Zn2CoGa3O8 (R-3m) / r2SCAN meta-GGA / volume 10.1 Å³/atom
CuLi2Si (#216) / r2SCAN meta-GGA / volume 12.2 Å³/atom